## AlIn3Sb2As2 (Cmm2)
HSE06 results
remark: doubtful: it includes the strain energy of another functional's geometry
energy of mixing from AlIn3As4 and AlIn3Sb4 in the P-43m structure: 26.84 meV/atom